Simulation summary

compound; system; functional; remark; static dielectric constant along a; static relative permittivity along the b axis; ε_c(0)
Ruddlesden-Popper phase Ca3Ti2O7; stress-free, space group Cmc21, the ideal Ruddlesden-Popper cell's axes a ≤ b, single domain at 0 K and fixed strain; DFT-PBEsol; "the same calculation in r2SCAN+rVV10 missed its lab check; the cell is polar, so this may be a frozen ferroelectric's response"; 90.6; 90.6; 26.6
perovskite CaSnO3; stress-free, space group Pnma, pseudocubic axes a ≤ b ≤ c, single domain at 0 K and fixed strain; r2SCAN+rVV10 with PBEsol's Born charges and ε∞; -; 20.5; 14.1; 14.1
Ruddlesden-Popper phase Ca2HfO4; stress-free, space group Pbca, the ideal Ruddlesden-Popper cell's axes a ≤ b, single domain at 0 K and fixed strain; DFT (LDA); -; 19.7; 19.7; 14.2
perovskite-type SmAlO3; stress-free Pnma structure, pseudocubic axes a ≤ b ≤ c, single domain, 0 K, constant strain; DFT (LDA); -; 17.4; 19.0; 19.0
perovskite-type PbTiO3; fully relaxed, space group P4mm, pseudocubic a ≤ b ≤ c, single-domain response at constant strain, 0 K; r2SCAN+rVV10 with its own Born charges and ε∞; "this method missed its lab check; functionals give different forms of the perovskite cell; the cell is polar, so this may be a frozen ferroelectric's response"; 88.8; 88.8; 23.0
rs-MgO; (111) film at 0% biaxial strain, space group Fm-3m, pseudocubic axes a ≤ b ≤ c, single domain at 0 K and fixed strain; r2SCAN+rVV10 with its own Born charges and ε∞; "not checked against measurements; r2SCAN+rVV10 misses the rise in permittivity seen in real (Be,Mg)O films"; 9.20; 9.20; 9.20
perovskite SrTiO3 with 1 La for Sr and 1 Al for Ti in 4 formula units; lowest arrangement found, (001) film at 0% biaxial strain, space group P1, pseudocubic axes a ≤ b, single domain at 0 K and fixed strain; r2SCAN+rVV10 with its own Born charges and ε∞; "this method missed its lab check; for one orientation of the dopants; the cell is polar, so this may be a frozen ferroelectric's response; omits the quantum motion that keeps real SrTiO3 non-polar"; 103; 286; 58.1
Ruddlesden-Popper Ca3Zr2O7; stress-free, space group Cmc21, the ideal Ruddlesden-Popper cell's axes a ≤ b, single domain at 0 K and fixed strain; DFT-PBEsol; not checked against measurements; 27.3; 27.3; 22.2